Computed values

r2SCAN gives a N self-interstitial adjacent to a N self-interstitial (N_i–N_i) in gallium nitride (GaN) (charge +1, C1 symmetry, local vibrational mode: the 4th highest of 7) (remark: may lie within the host's longitudinal optical band) a harmonic wavenumber shift Δν for double ¹⁵N-for-¹⁴N substitution of the defect's two nitrogen atoms of -4.9 cm-1 and a ¹⁴N → ¹⁵N isotope shift of the harmonic frequency for an N atom 1.40 Å from the defect N atom of -13.8 cm-1.